## Au₃TaTe₄ in No. 215
DFT-r2SCAN results
remark: signs depend on the cell's orientation
second-order non-linear optical coefficient d14: 20.8 pm/V

## β-CCuNS in No. 186
DFT-r2SCAN results
remark: signs depend on the cell's orientation
second-order non-linear optical coefficient d33: -37.7 pm/V
second-order non-linear optical coefficient d31: 6.50 pm/V

## ordered AlSb₀.₅As₀.₅ in No. 122
DFT-r2SCAN results
remark: signs depend on the cell's orientation
second-order non-linear optical coefficient d14: -40.1 pm/V

## Bi3GaS6 in Cmc21
DFT-r2SCAN results
remark: signs depend on the cell's orientation
second-order non-linear optical coefficient d33: -38.2 pm/V
second-order non-linear optical coefficient d32: 29.2 pm/V
second-order non-linear optical coefficient d31: 26.1 pm/V

## As₃Ga₅S₃ in No. 25
DFT-r2SCAN results
remark: signs depend on the cell's orientation
second-order non-linear optical coefficient d31: 39.6 pm/V
second-order non-linear optical coefficient d32: -37.5 pm/V
second-order non-linear optical coefficient d33: 1.75 pm/V

## AlCuP₂S₆ in No. 146
DFT-r2SCAN results
remark: signs depend on the cell's orientation
second-order non-linear optical coefficient d22: -6.67 pm/V
second-order non-linear optical coefficient d11: 2.93 pm/V
second-order non-linear optical coefficient d33: -2.33 pm/V
second-order non-linear optical coefficient d31: 0.31 pm/V

## F₁₄Sr₄Zn₃ in No. 189
DFT-r2SCAN results
remark: signs depend on the cell's orientation
second-order non-linear optical coefficient d11: -0.05 pm/V

## AsBa₂MgP in No. 36
DFT-r2SCAN results
remark: signs depend on the cell's orientation
second-order non-linear optical coefficient d33: 28.3 pm/V
second-order non-linear optical coefficient d31: -13.2 pm/V
second-order non-linear optical coefficient d32: -5.93 pm/V

## AgCu₂NbSe₄ in No. 111
DFT-r2SCAN results
remark: signs depend on the cell's orientation
second-order non-linear optical coefficient d14: -7.96 pm/V

## CuAlCl4 in Pna21
DFT-r2SCAN results
remark: signs depend on the cell's orientation
second-order non-linear optical coefficient d33: -1.60 pm/V
second-order non-linear optical coefficient d32: 0.82 pm/V
second-order non-linear optical coefficient d31: 0.65 pm/V

## ordered PbZr₀.₆Ti₀.₄O₃ in No. 35
DFT-r2SCAN results
remark: signs depend on the cell's orientation
second-order non-linear optical coefficient d31: 10.7 pm/V
second-order non-linear optical coefficient d32: 10.3 pm/V
second-order non-linear optical coefficient d33: 0.00 pm/V

## Al₂GaO₁₂P₃ in No. 5
DFT-r2SCAN results
remark: signs depend on the cell's orientation
second-order non-linear optical coefficient d16: 0.54 pm/V
second-order non-linear optical coefficient d22: -0.47 pm/V
second-order non-linear optical coefficient d14: 0.23 pm/V
second-order non-linear optical coefficient d23: -0.05 pm/V